First-principles data

| Crystal | Space group | Method | Result |
|---|---|---|---|
| CoNi2RuCu3 | Imm2 | DFT (r2SCAN) | calculated density 9.624 g/cm³; average nearest-neighbour interatomic distance 2.431 Å; unit-cell parameter a 2.472 Å; b-axis lattice constant 3.662 Å; length of lattice vector c 17.84 Å; mean interatomic distance between nickel and its 12 nearest neighbouring atoms 2.502 Å |
| Sr3CaSn2O8 | Amm2 | hybrid DFT (HSE06) | calculated density 5.440 g/cm³; average nearest-neighbour interatomic distance 2.124 Å; unit-cell parameter a 5.723 Å; b-axis lattice constant 5.723 Å; length of lattice vector c 12.46 Å; average distance between each Sr atom and its closest neighbour 2.363 Å |
| Co12CuPd3 | P-6m2 | DFT (r2SCAN) | calculated density 9.668 g/cm³; average nearest-neighbour interatomic distance 2.467 Å; unit-cell parameter a 5.117 Å; length of lattice vector c 8.258 Å; mean interatomic distance between copper and its 12 nearest neighbouring atoms 2.591 Å; mean interatomic distance between palladium and its 12 nearest neighbouring atoms 2.599 Å |
| Zr6FeGaSn | P-6 | DFT (r2SCAN) | calculated density 7.088 g/cm³; average nearest-neighbour interatomic distance 2.763 Å; unit-cell parameter a 7.946 Å; length of lattice vector c 3.392 Å; mean interatomic distance between gallium and its 11 nearest neighbouring atoms 3.027 Å; mean interatomic distance between tin and its 11 nearest neighbouring atoms 3.115 Å |
| SrInGaS4 (strontium indium gallium sulfide) | I222, orthorhombic | hybrid DFT (HSE06) | calculated density 3.767 g/cm³; average nearest-neighbour interatomic distance 2.439 Å; mean interatomic distance between indium and its 4 nearest neighbouring atoms 2.467 Å; mean interatomic distance between gallium and its 4 nearest neighbouring atoms 2.296 Å |
| Hf4Se3STe4 | Cm, monoclinic | r2SCAN+D3(BJ) | calculated density 7.441 g/cm³; average nearest-neighbour interatomic distance 2.690 Å; unit-cell parameter a 13.18 Å; b-axis lattice constant 7.653 Å; length of lattice vector c 9.036 Å; β (conventional cell) 133.0 deg |
| SnGe6SeS4Te2 | Imm2, orthorhombic | DFT (r2SCAN) | calculated density 4.970 g/cm³; average nearest-neighbour interatomic distance 2.600 Å; unit-cell parameter a 3.876 Å; b-axis lattice constant 5.728 Å; length of lattice vector c 30.61 Å; mean interatomic distance between selenium and its 6 nearest neighbouring atoms 2.892 Å |
| BaSrAg2Sn12 intermetallic | I4/mmm, tetragonal | DFT (r2SCAN) | calculated density 6.418 g/cm³; average nearest-neighbour interatomic distance 3.091 Å; unit-cell parameter a 6.860 Å; length of lattice vector c 20.51 Å; mean interatomic distance between barium and its 16 nearest neighbouring atoms 3.978 Å; mean interatomic distance between strontium and its 16 nearest neighbouring atoms 3.973 Å |
| Be2Ge2PSb3 | C2, monoclinic | DFT (r2SCAN) | calculated density 5.001 g/cm³; average nearest-neighbour interatomic distance 2.330 Å; unit-cell parameter a 12.75 Å; b-axis lattice constant 5.712 Å; length of lattice vector c 5.699 Å; β (conventional cell) 116.5 deg |
| Ba2Mg2PbGe (barium magnesium lead germanide) | Imma, orthorhombic | DFT (r2SCAN) | calculated density 5.285 g/cm³; average nearest-neighbour interatomic distance 3.123 Å; unit-cell parameter a 6.836 Å; b-axis lattice constant 6.864 Å; length of lattice vector c 16.15 Å; mean interatomic distance between lead and its 4 nearest neighbouring atoms 3.037 Å |
| Bi8S9O3 | P1, triclinic | DFT (PBEsol) | calculated density 7.040 g/cm³; average nearest-neighbour interatomic distance 2.418 Å; unit-cell parameter a 7.032 Å; b-axis lattice constant 8.421 Å; length of lattice vector c 8.834 Å; mean interatomic distance between oxygen and its 3 nearest neighbouring atoms 2.249 Å |
| In5As3PSb | P1 | DFT (r2SCAN) | calculated density 5.424 g/cm³; average nearest-neighbour interatomic distance 2.625 Å; unit-cell parameter a 6.158 Å; b-axis lattice constant 7.532 Å; length of lattice vector c 7.540 Å; mean interatomic distance between arsenic and its 4 nearest neighbouring atoms 2.652 Å |